Calculated properties

According to HSE06, AuGe in P63/mmc has a softest optical mode frequency at q = 0 (negative if unstable) of 37.22 1/cm.

According to GFN1-xTB (tight binding), zirconium selenide (Zr2Se) in No. 194 (+0.5% (11-20) biaxial strain) (remark: doubtful: it relaxed to a cell whose proportions differ from the given one's by over 8%) has a softest optical mode frequency at q = 0 (negative if unstable) of 33.51 1/cm.

According to r2SCAN, indium gallium aluminum nitride (In3Ga2Al2N7) in No. 119 has a softest optical mode frequency at q = 0 (negative if unstable) of 73.27 1/cm.

At the MACE-MPA-0 (machine-learned potential) level, the Ti-W compound Ti2W in No. 139 shows a softest optical mode frequency at q = 0 (negative if unstable) of 148.6 1/cm.

According to LDA, zirconium copper arsenide (Zr2CuAs4) in No. 115 has a softest optical mode frequency at q = 0 (negative if unstable) of 84.23 1/cm.

At the LDA level, zirconium molybdenum nitride (ZrMoN2) in No. 187 shows a softest optical mode frequency at q = 0 (negative if unstable) of 140.6 1/cm.

At the MACE-MPA-0 (machine-learned potential) level, lanthanum copper oxide (LaCuO2) in No. 51 shows a softest optical mode frequency at q = 0 (negative if unstable) of -69.10 1/cm.

According to HSE06, Sc2GeSe in No. 166 (under +1.12% shear between [0001] and [1-100]) has a softest optical mode frequency at q = 0 (negative if unstable) of 140.1 1/cm.

According to PBEsol, cobalt nickel germanide (CoNiGe4) in No. 166 (at 7.5 GPa) has a softest optical mode frequency at q = 0 (negative if unstable) of 79.41 1/cm.

According to SevenNet-l3i5 (machine-learned potential), tin iron germanide (SnFe3Ge2) in No. 191 (-0.5% uniaxial deformation along [11-20]) has a softest optical mode frequency at q = 0 (negative if unstable) of 46.58 1/cm.

At the HSE12s level, the Ti-Pd-Ni-Ga compound TiPdNiGa in No. 216 shows a softest optical mode frequency at q = 0 (negative if unstable) of 80.06 1/cm.

At the PBEsol level, the Al-Ga compound AlGa2 in No. 227 shows a softest optical mode frequency at q = 0 (negative if unstable) of -65.36 1/cm.

At the PET-OMat-S (machine-learned potential) level, PtAl4Si in P4/mmm shows a softest optical mode frequency at q = 0 (negative if unstable) of 119.2 1/cm.

According to HSE06, magnesium beryllium zinc selenide (MgBeZnSe3) in No. 156 has a softest optical mode frequency at q = 0 (negative if unstable) of 48.71 1/cm.

According to PBEsol, the La-Pt-Ni compound LaPtNi in No. 74 has a softest optical mode frequency at q = 0 (negative if unstable) of 71.58 1/cm, an e-ph coupling constant of 0.227 and an electron mean free path λ (300 K) of 7.111 nm.

According to r2SCAN, normal spinel SnMg2O4 has a softest optical mode frequency at q = 0 (negative if unstable) of 156.5 1/cm, a lattice thermal conductivity at 300 K, averaged over x, y and z of 28.72 W/(m K) and an average lattice thermal conductivity of the isotopically pure crystal at 300 K of 30.05 W/(m K).

At the MACE-MPA-0 (machine-learned potential) level, SmIr2Si2 in I4/mmm shows a softest optical mode frequency at q = 0 (negative if unstable) of 94.31 1/cm.

According to r2SCAN, ordered In0.75Al0.25N in No. 160 has a softest optical mode frequency at q = 0 (negative if unstable) of 64.73 1/cm.

At the CAM-B3LYP level, silver bismuth fluoride (AgBiF4) in No. 141 (+1.6% (001) biaxial strain) shows a softest optical mode frequency at q = 0 (negative if unstable) of -46.73 1/cm.

According to PET-OMAD-S (machine-learned potential), SiS2 in P3221 has a softest optical mode frequency at q = 0 (negative if unstable) of 63.97 1/cm.

At the r2SCAN level, Cu2SiSe3 in No. 36 shows a softest optical mode frequency at q = 0 (negative if unstable) of 51.01 1/cm, a lattice thermal conductivity at 300 K, averaged over x, y and z of 4.151 W/(m K) and an average lattice thermal conductivity of the isotopically pure crystal at 300 K of 4.202 W/(m K).

At the PET-OMat-S (machine-learned potential) level, vanadium tungsten tantalum oxide (VWTaO6) in No. 102 (remark: not the ground state) shows a softest optical mode frequency at q = 0 (negative if unstable) of 67.60 1/cm.

According to PBEsol+D3(BJ), lithium strontium titanium oxide (Li2SrTiO4) in No. 121 (same cell size and shape as Li2BaTiO4) has a softest optical mode frequency at q = 0 (negative if unstable) of 137.4 1/cm, a mean electronic dielectric constant ε∞ of 3.621, a directionally averaged long-wavelength refractive index of 1.903 and a birefringence (ne − no) of 0.016.

At the HSEsol level, the Mn-Cu-Ga compound MnCu2Ga in No. 225 shows a softest optical mode frequency at q = 0 (negative if unstable) of 141.9 1/cm.